{"formula": "Pt2Si3", "sg": "Pnma", "xc": "r2SCAN", "V/N [Å3/atom]": 16.0}
{"formula": "Ca3ZnGa3Ge2", "sg": "P-62m", "xc": "r2SCAN", "absorption cross section per particle volume (C_abs/V) for a small sphere immersed in water, 400 to 700 nm [μm²/μm³]": 13, "absorption cross section per particle volume (C_abs/V) for a small sphere immersed in water, 700 to 1350 nm [μm²/μm³]": 3.4}